We ran BEEF-vdW on rev-vdW-DF2 geometries on an ordered monolayer of the carboxylic acid C5H10O2 (R-COOH → RCOO* + ½ H2, R = butyl) on unmodified gold (111) (remark: not checked against measurements; without the herringbone reconstruction; a small difference, which magnifies errors) and found that its incremental reaction energy per added molecule (3.92 → 4.58 nm⁻², negative if exothermic) is -0.2 eV and its incremental reaction energy per added molecule (4.58 → 5.49 nm⁻², negative if exothermic) is 1.2 eV.
When an inhibitor layer of pyridine (bound by pyridine → pyridine*) on amorphous HfO2 with 6.7 OH/nm² (cell footprint 1.19 nm²) is calculated with optB88-vdW//r²SCAN+rVV10 (remark: r2SCAN+rVV10 missed its lab check on layers' densities and losses; one more molecule would fit; one patch of a glass that a learned potential made; this layer may not form), the stepwise reaction energy per added molecule for a coverage increase from 0.8 to 1.7 molecules/nm² is -0.91 eV and the stepwise reaction energy per added molecule for a coverage increase from 1.7 to 2.5 molecules/nm² is -0.71 eV.
When an ordered monolayer of the thiol C2H6S (R-SH → RS* + ½ H2, R = ethyl) on unmodified cobalt (0001) is calculated with rev-vdW-DF2 (remark: not checked against measurements; a small difference, which magnifies errors), the incremental reaction energy per added molecule (3.81 → 4.76 nm⁻², negative if exothermic) is -1.8 eV and the incremental reaction energy per added molecule (4.76 → 5.44 nm⁻², negative if exothermic) is -1.5 eV.
We ran r²SCAN+rVV10 on rev-vdW-DF2 geometries on an ordered monolayer of the carboxylic acid C9H18O2 (R-COOH → RCOO* + ½ H2, R = octyl) on unmodified silver (111) (remark: not checked against measurements; a small difference, which magnifies errors) and found that its incremental reaction energy per added molecule (3.97 → 4.63 nm⁻², negative if exothermic) is -1.1 eV and its incremental reaction energy per added molecule (4.63 → 5.56 nm⁻², negative if exothermic) is -1.5 eV.